Computed values

[r2SCAN+rVV10] clean Si(100)-p(2×2) with buckled dimers, band of the antisymmetric deformation of CH3 bonded to Si (mixed with the umbrella of CH3 bonded to N; 6 modes per cell) at the reacting site after the step SiMe3(NMe2) → SiMe3* + NMe2*, 1.2 nm² surface cell (remark: not checked against measurements; this method's intensities are noisy on Si and Ge, and weak ones by twofold or more; the product may have lower forms): infrared intensity (per cell, field normal to the surface) = 4.6 km/mol
[r2SCAN+rVV10] clean GaN(10-10), band of the antisymmetric Ga-N stretch of NH bonded to three Ga (mixed with the skeletal bend at NH bonded to three Ga; 2 modes per cell) at the reacting site after the step H2O(g) → OH* + H* (at two bonded surface atoms (bare Ga and bare N)), 1.3 nm² surface cell (remark: not checked against measurements; the product may have lower forms; less sure, as it couples to atoms that were held): infrared intensity (per cell, field normal to the surface) = 0.6 km/mol
[rev-vdW-DF2] β-Si3N4(0001) functionalized with OH at 6.0/nm² and NH at 6.0/nm², band of the N-H stretch of hydrogen-bonded NH bonded to two Si (9 modes per cell), 1.5 nm² surface cell (remark: not checked against measurements): infrared intensity (per cell, field normal to the surface) = 86 km/mol
[r2SCAN+rVV10] SiO2(101) (α-cristobalite, 4.9 single silanols/nm²), band of the bend of OH bonded to Si (mixed with the motion of the slab's own bonds; the lower in wavenumber of 2 such; one mode per cell) at the reacting site after the step O-H* + SiH2I2 → O-SiH2I* + HI, 1.6 nm² surface cell (remark: not checked against measurements; the product may have lower forms; less sure, as it couples to atoms that were held): infrared intensity (per cell, field normal to the surface) = 4.4 km/mol
[GGA-PBEsol] hydroxylated (001) face of monoclinic-phase HfO2 with bridge-bonded OH at an areal density of 7.6 nm⁻², band of the skeletal bend at Hf bonded to three Cl and three O (mixed with the bend of OH bonded to three Hf; antisymmetric Hf-O stretch of O bonded to three Hf; one mode per cell) at the reacting site after the step O-H* + HfCl4 → O-HfCl3* + HCl, 1.1 nm² surface cell (remark: not checked against measurements; the product may have lower forms; less sure, as it couples to atoms that were held; rough, from few k-points): infrared intensity (per cell, summed over both in-plane directions) = 650 km/mol
[r2SCAN+rVV10] amorphous Al2O3 with 7.2 OH per nm², band of the O-H stretch of hydrogen-bonded OH bonded to two Al (one mode per cell), 1.1 nm² cell (remark: not checked against measurements; one small patch, and a learned potential made the glass): infrared intensity (per cell, field normal to the surface) = 51 km/mol
[r2SCAN+rVV10] OH/H-terminated Ge(100)-(2×1) (one of each per dimer, all OH on the same side of the dimer row), band of the torsion of OH bonded to Ge (the lower in wavenumber of 2 such; one mode per cell) at the reacting site after the step O-H* + SiMe3(NMe2) → O-SiMe3* + HNMe2, 1.3 nm² surface cell (remark: not checked against measurements; this method's intensities are noisy on Si and Ge, and weak ones by twofold or more; the product may have lower forms): infrared intensity (per cell, field normal to the surface) = 1.3 km/mol
[rev-vdW-DF2] NH2/H-terminated AlN(10-10) (one NH2 on each surface Al, one H on each surface N), band of the C-H stretch of CH3 bonded to N (the 3rd highest in wavenumber of 3 such; 2 modes per cell) at the reacting site after the step N-H* + Hf(NEtMe)4 → N-Hf(NEtMe)3* + HNEtMe, 0.9 nm² surface cell (remark: not checked against measurements; the product may have lower forms): infrared intensity (per cell, field normal to the surface) = 2.3 km/mol